Simulation summary

thermal ALD of Rh on Rh(111) from Rh(hfac)(CO)2, then H2O, doses: 10 Pa for 2 s then 100 Pa for 10 s, with 5 s purges, hfac: hexafluoroacetylacetonate by a mean-field microkinetic model on optB88-vdW//rev-vdW-DF2 (worse than guessing on published processes) (remark: this model missed its lab check; the model has no sink for the precursor's carbon, so any that stays limits growth; self-limited growth, with solid C favoured) => net Rh growth per cycle (200 °C) 0.22 atoms/nm²
polar orthorhombic Hf0.5Zr0.5O2 with Ge substituting for 6.25% of the cations, biaxially strained (-2%) (001) film, single Hf15Zr15Ge2O64 SQS, coherent polarization reversal through the tetragonal structure by r2SCAN+rVV10 (remark: this method missed its lab check; real films switch at far lower fields) => intrinsic coercive field from the path's steepest slope (forward) 10.4 MV/cm, intrinsic coercive field from the path's steepest slope (backward) 11.4 MV/cm
chromium-doped ZrO2 in the polar Pca2_1 phase, Cr on 6.25% of cation sites with compensating V_O on 1.56% of O sites, at zero stress, one Zr30Cr2O63 SQS realization, spatially uniform switching, roles of polar and spacer layers exchanged by r2SCAN+rVV10 (remark: not checked against measurements) => switching barrier 34.9 meV per formula unit, energy of the reversed state relative to the start, with the dopants left in place 19.3 meV per formula unit, spontaneous polarization (half the charge switched along c) 45.7 μC/cm²
clean Ru(0001), dicarbonyl(cyclopentadienyl)(ethyl)ruthenium adsorbed on a full inhibitor layer of aniline (bound by aniline → C6H6N* + ½ H2; 1.9 per nm²), 1.57 nm² of surface per supercell by transition-state theory on r2SCAN+rVV10 (remark: not checked against measurements; with estimated vibrations) => Arrhenius activation energy of molecular desorption (250 °C) 1.97 eV, log10 of the prefactor of molecular desorption in s⁻¹ (250 °C) 19.9, log10 of the rate constant of molecular desorption in s⁻¹ (150 °C) -3.5, log10 of the rate constant of molecular desorption in s⁻¹ (250 °C) 1.0, log10 of the rate constant of molecular desorption in s⁻¹ (350 °C) 4.0
SiO2-covered Si(001) (model #4), Si atom (bonded to 1 H at 1.46 Å and 3 O at 1.63 to 1.66 Å; 3.8 Å into the amorphous SiO2 from the interface) in a stack by PBEsol ΔSCF on HSE06 geometries (remark: atoms' shifts narrowly missed their lab check; one small model of the interface; the frozen core made Si's shifts 12% too large in test molecules; includes this model's interface dipole) => core-level Si 2p binding-energy shift (relative to the mean line inside the Si) 3.09 eV, initial-state part of the Si 2p shift (relative to the mean line inside the Si) 0.84 eV, final-state (screening) part of the Si 2p shift (relative to the mean line inside the Si) 2.25 eV
monoclinic (P21/c) HfO2 with Pb on 6.25% of the cation sites and compensating vacancies on 3.12% of the O sites, stress-free, one quasi-random Hf30Pb2O62 cell by r2SCAN+rVV10 (remark: not checked against measurements) => shortest edge of the pseudocubic cell 5.097 Å, middle edge of the pseudocubic cell 5.176 Å, longest edge of the pseudocubic cell 5.302 Å
amorphous Ta4N5 with one Ta atom replaced by V, mean across local environments, one per site by RPBE on r2SCAN geometries (remark: not checked against measurements; a learned potential made the glass) => substitution energy (against bulk V and bulk Ta) 0.15 eV
amorphous Si3N4 with surface densities of 4.3 NH2 and 4.3 NH per nm², bis(tert-butylimido)bis(dimethylamido)molybdenum adsorbed on a full inhibitor layer of acetylacetone (enol) (bound by Hacac + NH2* → C5H7O2* + NH3; 3.4 per nm²), less one molecule per cell,, surface cell area 1.16 nm², p = 10 Pa by transition-state theory on rev-vdW-DF2//r2SCAN+rVV10 (remark: not checked against measurements; crowded by its periodic images; one patch of a glass that a learned potential made; the slab has a lower form; with estimated vibrations) => log10 of the equilibrium fractional coverage by the intact molecule, ignoring reactions (250 °C) -9.1
clean Cu(111), ordered monolayer of C6H6O (R-OH → RO* + ½ H2, R = phenyl), packing density 3.64 molecules/nm², 1 per supercell by r2SCAN+rVV10 on rev-vdW-DF2 geometries (remark: this kind of calculation missed its lab check; such changes were mostly too negative) => change in work function on coating -0.57 eV
wurtzite BeO [P63mc], In on Be's site, charge +1, no free-carrier scattering, 1e20 defects/cm³ by r2SCAN + T-matrix and Boltzmann transport (remark: this method missed its lab check on dopants that give free carriers; the defect's scattering is probably a little low) => mean phonon-defect scattering rate (3 THz) 140 ns⁻¹, mean phonon-defect scattering rate (4 THz) 440 ns⁻¹, mean phonon-defect scattering rate (6 THz) 71 ns⁻¹, mean phonon-defect scattering rate (8 THz) 67 ns⁻¹, mean phonon-defect scattering rate (12 THz) 100 ns⁻¹, mean phonon-defect scattering rate (16 THz) 110 ns⁻¹
Mo(110), with half a layer of O in threefold hollows (2×1), surface Mo atom (bonded to O and 10 Mo, and to F of the adsorbate; 1.1 Å below the adsorbate-free surface's top heavy atom; one of 4 alike) beside reacted MoF6 (split into F4Mo (on Mo and O) and 2 × F (on Mo)), coverage 0.89 per nm² by r2SCAN on r2SCAN+rVV10 geometries (remark: other products may be lower) => Bader charge of Mo (ground state) 0.57 e, Bader charge of Mo (with the core hole, counting its charge) 0.13 e, range of the initial-state Mo 3d5/2 shifts over the like atoms (highest less lowest) 0.16 eV
low-density amorphous structure of InGaZnO4 at 5.24 grams per cubic centimetre, Ga atom (neighbours O at 1.85, 1.86 and 1.87 Å; nearest metal Ga at 2.95 Å; 1.8 Å from the defect) with the most spin in its sphere at an O vacancy (charge +1; the missing O was bonded to 1 Ga and 3 Zn; nearest metals Ga at 1.8 Å, Zn at 2.5 Å, Zn at 2.5 Å, Zn at 2.7 Å and Zn at 3.7 Å) by LAK on r2SCAN geometries (remark: a learned potential made the glass; this form is never the stable one in HSE06) => net s spin on the atom (in its PAW sphere) 0.135 electrons, net p spin on the atom (in its PAW sphere) 0.116 electrons, net d spin on the atom (in its PAW sphere) 0.000 electrons
amorphous Al2O3 surface with an OH density of 7.2 nm⁻², reaction Mo(CO)6 → Mo(CO)5* + CO at a full inhibitor layer of butylamine (bound by BuNH2 + OH* → C4H10N* + H2O; 3.6 per nm²), surface cell area 1.11 nm², p = 10 Pa by transition-state theory on optB88-vdW//r2SCAN+rVV10 (remark: not checked against measurements; an unconfirmed saddle; one patch of a glass that a learned potential made; the slab has a lower form; with estimated vibrations) => Arrhenius activation energy of the reaction from the adsorbed state (250 °C) 1.25 eV, log10 of the rate constant of the reaction from the adsorbed state in s⁻¹ (250 °C) -0.8, log10 of the reverse rate constant in s⁻¹ (250 °C) 11.8, log10 of the reaction probability per collision (250 °C) -12.0
bare TiN(100), reaction W(CO)6 → W(CO)5* + CO* at a full inhibitor layer of butanethiol (bound by BuSH → C4H9S* + ½ H2; 5.6 per nm²), less one molecule per cell,, 1.78 nm² cell by optB88-vdW//r2SCAN+rVV10 (remark: not checked against measurements; a structure isn't fully relaxed; an unconfirmed saddle; the reference layer relaxed to a lower form) => activation barrier (from the adsorbed state) 2.91 eV
gas-phase dissociative ionization e⁻ + GaMe(SH) → GaMe⁺ + SH + 2 e⁻ by B2GP-PLYP-D3(BJ)//ωB97X-D3(BJ) (remark: not checked against measurements) => thermochemical threshold energy at 0 K 9.81 eV
bare NiAl(110), surface Al atom (bonded to 6 Ni and 2 Al, and to O of the adsorbate; 0.2 Å above the adsorbate-free surface's top heavy atom) beside reacted MoOCl4 (split into Cl3MoO (on Al and Ni) and Cl (on Al and Ni)), coverage 1.08 per nm² by PBEsol ΔSCF on r2SCAN+rVV10 geometries (remark: its lab check passed, but had no case like this; its calibration, in a metal, may not carry over; other products may be lower) => core-level Al 2p3/2 binding energy (from the Fermi level, calibrated to one measured line) 72.95 eV